Simulation summary

Q: What does Boltzmann transport with scattering in proportion to the density of states (r²SCAN's bands fitted to HSE06's, with spin-orbit coupling) give for orthorhombic Cu₂CdGeTe₂S₂ (Pmn2₁) (temperature: 600, bands: hse06, doping: 19)?
A: The Seebeck coefficient at 600 K and an electron concentration of 10¹⁹ cm⁻³ (scattering rate proportional to the DOS) is -210 μV/K and the Seebeck coefficient at 600 K and a hole concentration of 10¹⁹ cm⁻³ (scattering rate proportional to the DOS) is 276 μV/K.

Q: What does Boltzmann transport with scattering in proportion to the density of states (r²SCAN's bands fitted to HSE06's, with spin-orbit coupling) give for hexagonal InTe (P6₃/mmc) (temperature: 600, bands: hse06, doping: 19)?
A: The Seebeck coefficient at 600 K and an electron concentration of 10¹⁹ cm⁻³ (scattering rate proportional to the DOS) is -274 μV/K and the Seebeck coefficient at 600 K and a hole concentration of 10¹⁹ cm⁻³ (scattering rate proportional to the DOS) is 208 μV/K.

Q: What does scattering in proportion to the density of states in r²SCAN with spin-orbit coupling give for hexagonal KSnSb (P6₃mc) (temperature: 600, doping: 19)?
A: The Seebeck coefficient at 600 K and an electron concentration of 10¹⁹ cm⁻³ (scattering rate proportional to the DOS) is -275 μV/K and the Seebeck coefficient at 600 K and a hole concentration of 10¹⁹ cm⁻³ (scattering rate proportional to the DOS) is 212 μV/K.

Task: estimate the Boltzmann transport with scattering in proportion to the density of states (r²SCAN's bands fitted to HSE06's, with spin-orbit coupling) result for monoclinic HfSnO₄ (P2/c) (temperature: 600, bands: hse06, doping: 19).
Answer: Seebeck coefficient at 600 K and an electron concentration of 10¹⁹ cm⁻³ (scattering rate proportional to the DOS) -240 μV/K and Seebeck coefficient at 600 K and a hole concentration of 10¹⁹ cm⁻³ (scattering rate proportional to the DOS) 547 μV/K